rhombohedral manganese titanium tin oxide Mn2TiSnO6 (space group R3), in the Mn2ZrSnO6 lattice / DFT-HSE06 / net magnetization: 0.00 μ_B/atom
LaVO3 (space group Pm-3m) / SCAN (remark: doubtful) / net magnetization: 0.40 μ_B/atom